ordered Cs₁.₅Rb₀.₅N₃Br (space group P4, No. 75) by SCAN+rVV10 → atomic volume 25.9 Å3/atom
stannite InZn₂CuS₄ (space group I4̄2m, No. 121), +2.4% uniaxial strain along [110] by HSE → average lateral strain -0.725 %
LuKO₂ (space group P6₃/mmc, No. 194) by B3PW91 → calculated min. direct gap 5.681 eV
IrAgK₂Cl₆ (space group P3̄m1, No. 164), -0.5% uniaxial strain along [1-100] by Hartree-Fock (remark: without LO-TO splitting) → highest-frequency Γ mode without LO–TO splitting 316 cm⁻¹